Crystal  Space group  System  Theory  Remark  Result
K2PdP2  Cmcm  p-type carriers  HSE06 + SOC  -  Seebeck coefficient α for a doping density of 1e+18/cm³ at room temperature 668 μV K⁻¹; Seebeck coefficient α for a doping density of 1e+19/cm³ at room temperature 470 μV K⁻¹; Seebeck coefficient α for a doping density of 1e+20/cm³ at room temperature 278 μV K⁻¹; Seebeck coefficient α for a doping density of 1e+21/cm³ at room temperature 98 μV K⁻¹
PrSF  P4/nmm  mobile electrons  hybrid DFT (HSE06)  -  Seebeck coefficient α for a doping density of 1e+18/cm³ at room temperature -383 μV K⁻¹; Seebeck coefficient α for a doping density of 1e+19/cm³ at room temperature -194 μV K⁻¹; Seebeck coefficient α for a doping density of 1e+20/cm³ at room temperature -59 μV K⁻¹
AgCu3In4Te8  P1  p-type carriers  r2SCAN + SOC  The undoped crystal's own electrons and holes change the coefficient by 10 μV/K or more up to 10¹⁸ per cm³ at 600 K and up to 10¹⁹ at 900 K, and the second set's often at heavier doping and lower temperature too. Those values, of which some even have their sign reversed, hang on the gap, and on giving electrons and holes the same relaxation time. r2SCAN usually makes a gap too narrow. HSE06 gives these bands a gap of 0.75 eV  Seebeck coefficient α for a doping density of 1e+18/cm³ at room temperature 445 μV K⁻¹; Seebeck coefficient α for a doping density of 1e+19/cm³ at room temperature 252 μV K⁻¹; Seebeck coefficient α for a doping density of 1e+20/cm³ at room temperature 96 μV K⁻¹; Seebeck coefficient α for a doping density of 1e+21/cm³ at room temperature 24 μV K⁻¹
CsCl-type CsBr  Pm-3m  p-type carriers  r2SCAN + SOC  -  Seebeck coefficient α for a doping density of 1e+18/cm³ at room temperature 647 μV K⁻¹; Seebeck coefficient α for a doping density of 1e+19/cm³ at room temperature 449 μV K⁻¹; Seebeck coefficient α for a doping density of 1e+20/cm³ at room temperature 258 μV K⁻¹; Seebeck coefficient α for a doping density of 1e+21/cm³ at room temperature 118 μV K⁻¹
Ti2TeSe6  C2/m  mobile electrons  HSE06 + SOC  -  Seebeck coefficient α for a doping density of 1e+18/cm³ at room temperature -534 μV K⁻¹; Seebeck coefficient α for a doping density of 1e+19/cm³ at room temperature -339 μV K⁻¹; Seebeck coefficient α for a doping density of 1e+20/cm³ at room temperature -164 μV K⁻¹; Seebeck coefficient α for a doping density of 1e+21/cm³ at room temperature -94 μV K⁻¹
BiPdSbO6  P312  electrons  HSE06 + SOC  -  Seebeck coefficient α for a doping density of 1e+18/cm³ at room temperature -399 μV K⁻¹; Seebeck coefficient α for a doping density of 1e+19/cm³ at room temperature -209 μV K⁻¹; Seebeck coefficient α for a doping density of 1e+20/cm³ at room temperature -67 μV K⁻¹
ordered Hg0.5Zn0.5Se  I-42d  p-type carriers  HSE06 + SOC  -  Seebeck coefficient α for a doping density of 1e+18/cm³ at room temperature 477 μV K⁻¹; Seebeck coefficient α for a doping density of 1e+19/cm³ at room temperature 285 μV K⁻¹; Seebeck coefficient α for a doping density of 1e+20/cm³ at room temperature 121 μV K⁻¹; Seebeck coefficient α for a doping density of 1e+21/cm³ at room temperature 44 μV K⁻¹
ordered Hf0.5Ti0.5O2  I41/a  p-type carriers  r2SCAN + SOC  -  Seebeck coefficient α for a doping density of 1e+18/cm³ at room temperature 655 μV K⁻¹; Seebeck coefficient α for a doping density of 1e+19/cm³ at room temperature 457 μV K⁻¹; Seebeck coefficient α for a doping density of 1e+20/cm³ at room temperature 266 μV K⁻¹; Seebeck coefficient α for a doping density of 1e+21/cm³ at room temperature 122 μV K⁻¹